ferroelectric orthorhombic HfO$_{2}$, substitutional La on the Hf site neighboring substitutional La on the Hf site, most stable configuration of each charge state / r2SCAN (remark: the pair may not be bound; its two charges lie on unlike sites or axes; not checked against measurements) / E(-2/0) - E$_{VBM}$ 0.20 eV / pressure coefficient of the (0/-2) charge transition level with respect to the valence band edge 9 meV/GPa / pressure coefficient of the depth of the (0/-2) charge transition level below the conduction band edge 2 meV/GPa
alpha-Al$_{2}$O$_{3}$ in R$\bar{3}$c, #167, Ta interstitial, M$_{tot}$ = 0 μ_B at q = +3, M$_{tot}$ = 1 μ_B at q = +2, metastable state at q = +2 / HISS (remark: one charge is never the lowest (negative U); it has rearranged away from the named sites; this method missed its lab check) / E(+2/+3) - E$_{VBM}$ 6.04 eV / E$_{CBM}$ - E(+2/+3) 3.40 eV